NbSi (Pnma) by HSE (remark: doubtful: it includes the strain energy of another functional's geometry) => energy relative to the Cmcm phase 16.65 meV atom⁻¹
ZrSi (zirconium monosilicide) (F-43m) by HSEsol (remark: doubtful: it includes the strain energy of another functional's geometry) => energy relative to the Cmcm phase 1537 meV atom⁻¹
HfSi (F-43m) by HSE (remark: doubtful: it includes the strain energy of another functional's geometry) => energy relative to the Cmcm phase 1382 meV atom⁻¹
ZrSi<sub>2</sub> (zirconium disilicide) (P6<sub>2</sub>22) by HSE12s (remark: doubtful: it includes the strain energy of another functional's geometry) => energy relative to the Cmcm phase 156.0 meV atom⁻¹
MgMoO<sub>4</sub> (magnesium molybdate) (I4<sub>1</sub>/amd) by MACE-MPA-0 (machine-learned potential) (remark: doubtful: it includes the strain energy of another functional's geometry) => energy relative to the Cmcm phase 80.84 meV atom⁻¹
MgSeO<sub>4</sub> (magnesium selenate) (I-4) by BLYP (remark: doubtful: it includes the strain energy of another functional's geometry) => energy relative to the Cmcm phase -16.50 meV atom⁻¹
NiB (I41/amd) by PET-OMat-S (machine-learned potential) => energy relative to the Cmcm phase 0.33 meV atom⁻¹